Calculated properties

hexagonal ordered Sn0.5Ge0.5 (P63mc, #186) by r2SCAN => alloy formation energy referenced to the P63/mmc phases of germanium and tin 29.93 meV per atom